{"formula": "the reaction CoCl2* + H* → CoCl* + HCl* on Co/Si-terminated CoSi(100) precovered with 15.4 H per nm²", "case": "1.17 nm² cell", "xc": "optB88-vdW//rev-vdW-DF2", "remark": "the same calculation in rev-vdW-DF2 missed its lab check on clean surfaces' barriers; the program warned about an electronic state; no saddle, and the path may rise further", "maximum energy along the proposed path relative to the separately adsorbed products [eV]": 0.95}